First-principles data

Rh₄TiMg₃ (112̄0) (space group R3̄m, rhombohedral), 10.9 Å slab; BEEF-vdW (remark: doubtful: it includes the strain energy of another functional's geometry); γ_surf: 1.68 J/m^2
Pd₄Pt₆Si₅ (space group C2, monoclinic), Ir(Pt) center (site 5 of 6), substituted fraction x = 1/12; BEEF-vdW; density of states within about 0.4 eV of the Fermi energy: 0.384 states/eV per atom
MoV₃Ta₂ (space group R3̄m, rhombohedral); rMS-RPBEl (remark: doubtful: the average over energy may be far from the value at the Fermi level itself, and can even change the other way); density of states within about 0.4 eV of the Fermi energy: 0.740 states/eV per atom
AuBa₂O₂I (112̄0) (space group R3̄m, rhombohedral), 8.7 Å slab; DFT-HSE06; ionization potential (IP): 4.60 eV
PdCoTi₂ (110) (space group P4/mmm, tetragonal), 7.9 Å slab; MACE-MPA-0 (machine-learned potential); γ_surf: 1.75 J/m^2
GaPd₂Mg (space group P4/mmm, tetragonal), Zn(Ga) center, substituted fraction x = 1/8; HISS; density of states within about 0.4 eV of the Fermi energy: 0.286 states/eV per atom
ZnCdMg₆O₈ (space group C2/m, monoclinic), N(O) center (site 3 of 4), 6.25% N substitution; DFT (LDA); net μ_spin per cell: 1 Bohr magnetons; largest single-site spin moment (m_max): 0.589 Bohr magnetons
2H-CuScO₂, Fe(Cu) center, substituted fraction x = 1/8; DFT-r2SCAN; length of lattice vector a: 3.217 angstrom; lattice parameter c: 11.37 angstrom; doped-site bond distance d_avg, averaged over the 2 nearest neighbours: 1.826 angstrom; ΔV/V (per-atom volumes): 0.195 %